Computed values

r²SCAN gives Nb2Rh2GaBi (I-42d) an atomic volume of 19 A^3/atom.

HSE predicts that tetragonal Cs5PTe (P4/mmm) has a calculated band gap of 0.8 eV.

r²SCAN gives CsRbGa2As2O7 (Imm2) an E_hull of 1 meV atom⁻¹, an E_coh of 4.36 eV atom⁻¹ and a mass per unit volume of 4.16 g/cc.

r²SCAN+rVV10 predicts that C6H7BrO4 (P-1) has a K/μ of 1.53, a vl of 3.24 km/s, a sound velocity vT (shear mode) of 1.92 km/s, an average speed of sound of 2.12 km/s, a Debye temperature TD of 291 K and a theoretical minimum κL of 0.84 W/(m·K).

r²SCAN+rVV10 gives monoclinic CuCeNaCl6 (C2/c) an average Bader charge of Na of 0.89 e, an average Bader charge of Ce of 2.17 e, an average Bader charge of Cu of 0.95 e and an average Bader charge of Cl of -0.67 e.

r²SCAN+rVV10 predicts that C13H10ClNO (P21) has a C 2p orbital occupancy per atom of 2.8, a mean energy of the filled carbon 2p states measured from the valence band edge of -4.59 eV, a H 1s orbital occupancy per atom of 0.7, a mean energy of the filled hydrogen 1s states measured from the valence band edge of -5.81 eV, an O 2p orbital occupancy per atom of 4.7 and a mean energy of the filled oxygen 2p states measured from the valence band edge of -3.11 eV.

r²SCAN gives Sc4PtAg2In (R-3m) a product of resistivity and electron mean free path along the least favourable axis of 17.5 ×10⁻¹⁶ Ω m².

r²SCAN+SOC predicts that monoclinic PaLaBa2S6 (P21/c) has a SOC-induced valence-band spin splitting of 0.00 meV, a linear spin-splitting coefficient for holes of 0.00 eV Å, a spin-splitting energy ΔE (CB) of 0.00 meV and a spin-splitting parameter α of the conduction band of 0.00 eV Å.

r²SCAN predicts that hexagonal Zn6Ag2Pd (P-62m) has an optical reflectivity R at 450 nm of 61 %, an optical reflectivity R at 550 nm of 63 %, an optical reflectivity R at 633 nm of 75 % and an optical reflectivity R at 650 nm of 77 %.

r²SCAN+U gives monoclinic NiV3P4O16 (Pm) an E_hull of 46 meV atom⁻¹ and a mass per unit volume of 3.63 g/cc.

r²SCAN gives La2Pd4CuZn3 (P-4m2) an E_f of -0.6 eV atom⁻¹.

r²SCAN gives orthorhombic manganese disulfide (Pnnm) an optical absorption per unit volume of a small spherical particle in water between 400 and 700 nm of 18 μm²/μm³ and an optical absorption per unit volume of a small spherical particle in water between 700 and 1350 nm of 9.5 μm²/μm³.

HSE predicts that monoclinic arsenic selenide (C2/m) has a calculated smallest direct gap of 1.14 eV and a calculated Eg^SOC of 1.04 eV. Measurements on As2Se3 (amorphous) find an optical gap of 1.75 eV (approximate). Measurements on As2Se3 (phase not stated) find a smallest direct gap of 2.0 eV (single crystal, 300 K, optical absorption).

r²SCAN predicts that rhombohedral Ga4Ir2CoY (R-3m) has a Ga 4s orbital occupancy per atom of 1.1, a DOS-weighted average of E − EF over occupied Ga 4s states of -7.43 eV, a Ga 4p orbital occupancy per atom of 2.2 and a DOS-weighted average of E − EF over occupied Ga 4p states of -4.08 eV.

r²SCAN predicts that orthorhombic NiNdSi2 (Cmcm) (remark: 4f levels left out) has a calculated band gap of 0.0 eV.

r²SCAN+rVV10 gives tetragonal RuYLa (I4mm) an optical reflectivity R at 450 nm of 50 %, an optical reflectivity R at 550 nm of 51 %, an optical reflectivity R at 633 nm of 52 % and an optical reflectivity R at 650 nm of 52 %.

HSE predicts that monoclinic Y3NS3 (P21/c) has a calculated smallest direct gap of 3.26 eV and a calculated Eg^SOC of 3.19 eV.

r²SCAN predicts that tetragonal Zn4AgPt3La2 (P-4m2) has a Fermi-level density of states g(EF) in the presence of SOC of 0.55 per eV per atom.

r²SCAN gives monoclinic Lu6BaGe7O24 (P21/m) an electron effective mass of 0.44 mₑ.

r²SCAN+rVV10 predicts that triclinic phosphorus pentasulfide (P-1) has an effective electron mass at 28° to the ab-plane normal of 1.6 mₑ, an electron effective mass at 22° from the normal to the ac plane of 3.2 mₑ and an electron effective mass in a direction tilted 15 degrees from the a axis of 3.5 mₑ.

r²SCAN predicts that the Mössbauer signal from 193Ir nuclei in hexagonal Al3PdIrNiZr3 (P-6) has an Ir isomer shift relative to Ir metal of 2.05 mm/s.

r²SCAN gives Ti9Zn2Al (P4/mmm) (remark: metallic, and in good metals electrons carry most of the heat) a K/μ of 1.76, a vl of 6.17 km/s, a sound velocity vT (shear mode) of 3.51 km/s, an average speed of sound of 3.90 km/s, a Debye temperature TD of 459 K and a theoretical minimum κL of 1.1 W/(m·K).

r²SCAN predicts that orthorhombic Sn4AgNiSr2 (Amm2) has an elastic stiffness constant C11 of 101 GPa, an elastic stiffness constant C12 of 30.6 GPa, an elastic stiffness constant C13 of 50.0 GPa, an elastic stiffness constant C22 of 73.7 GPa, an elastic stiffness constant C23 of 39.3 GPa and an elastic stiffness constant C33 of 102 GPa.

r²SCAN gives tetragonal Pd5ZrP (P4/mmm) an imaginary part of the interband dielectric function at 3 eV of 15 and an imaginary part of the interband dielectric function at 5 eV of 9.9.